Simulation summary

Q: What does optB88-vdW give for Co7Cu (space group R-3m) (remark: doubtful: it includes the strain energy of another functional's geometry)?
A: The ΔEf is 0.04 eV per atom.

Q: What does GGA-PBEsol give for Hf3Ti3CoSb2 (space group P-62m)?
A: The ΔEf is -0.47 eV per atom.

Task: estimate the GGA-PBEsol result for IrNi6Cu2Ag3 (space group Immm).
Answer: ΔEf 0.22 eV per atom

Task: estimate the SOGGA result for Y4PdCu2Zn (space group R-3m) (remark: doubtful: it includes the strain energy of another functional's geometry).
Answer: ΔEf -0.38 eV per atom

Task: estimate the HSE result for Ti2MoCu (space group P4/mmm) (remark: doubtful: it includes the strain energy of another functional's geometry).
Answer: ΔEf -0.09 eV per atom

Q: What does rVV10 give for Ru2AlSi (space group P4/mmm) (remark: doubtful: it includes the strain energy of another functional's geometry)?
A: The ΔEf is -0.61 eV per atom.

Task: estimate the DFT-LDA result for Se4TeO (space group C2).
Answer: ΔEf -0.08 eV per atom

Q: What does HSE give for WAlO4 (space group P21/c) (remark: doubtful: it includes the strain energy of another functional's geometry)?
A: The ΔEf is -2.34 eV per atom.

Task: estimate the HSE result for Hf7Ti5N16 (space group Pm).
Answer: ΔEf -1.60 eV per atom

Task: estimate the MS1 result for α-LaS2 (remark: doubtful: it includes the strain energy of another functional's geometry).
Answer: ΔEf -1.99 eV per atom
In the lab, LaS2 (phase not stated) shows a formation enthalpy of -656 kJ/mol (298 K).

Q: What does HSE give for MgSc4Al5 (space group P4/mmm) (remark: doubtful: it includes the strain energy of another functional's geometry)?
A: The ΔEf is -0.38 eV per atom.

Q: What does GGA-PBEsol give for α-Zr2N2S?
A: The ΔEf is -1.85 eV per atom.

Task: estimate the DFT-LDA result for KRbSn2S3 (space group R-3m) (remark: doubtful: it includes the strain energy of another functional's geometry).
Answer: ΔEf -0.80 eV per atom

Q: What does r²SCAN+SOC give for RhSn (space group P63/mmc) (remark: doubtful: it includes the strain energy of another functional's geometry)?
A: The ΔEf is -0.47 eV per atom.

Q: What does MACE-MPA-0 (machine-learned potential) give for CoPt8 (space group I4/mmm)?
A: The ΔEf is -0.04 eV per atom.

Task: estimate the GGA-PBEsol result for Sc4TaP5 (space group Immm).
Answer: ΔEf -1.37 eV per atom